First-principles data

Within r²SCAN+rVV10, the ligand transfer F* + Ga(CH3)3 → CH3* + GaF(CH3)2, which hands CH3 to a top Al atom (originally bonded to 4 F and 2 O) on glassy AlOF (lateral cell area of 1.39 nm²) (remark: one site of one small amorphous model; the ligand ends on another atom; the starting site has a lower form) is found to have a C-Al distance in the product between the atoms that were meant to bond of 2.86 Å.